tetragonal MoP$_2$Zr$_2$ in No. 127 by DFT (r2SCAN) -> net magnetic moment μ 0.00 μB per atom